DFT results

According to hybrid DFT (HSE06), Ca on Bi's site in BiSbTe3 (P2/m) (an ordered alloy) has a Ca–Te nearest-neighbour bond length for charge -1 of 3.14 Å and an off-centre displacement of the Ca atom at charge -1 of 0.10 Å.